First-principles data

Compound & Symmetry & Case & Method & Result \\
\hline
AlTa$_{2}$V$_{3}$ & #166 & - & BEEF-vdW & density of states within about 0.4 eV of the Fermi level 1.122 states/eV per atom \\
beta-CoGa & - & shear strain of +4.5% between the [001] and [110] directions & DFT (r2SCAN) & mean distance to the nearest neighbour 2.411 Å; shortest distance from Co to its first shell of neighbours 2.411 Å; longest distance from Co to its first shell of neighbours 2.515 Å \\
Br$_{2}$CdCl$_{2}$Rb$_{2}$ & #139 & - & WC & bulk modulus 18 GPa \\
Y3Fe2Zn & P4/mmm & - & HISS & density of states within about 0.2 eV of the Fermi level 0.465 states/eV per atom; spin polarisation near the Fermi level 3.72 %; largest spin moment on one atom 3.506 μB \\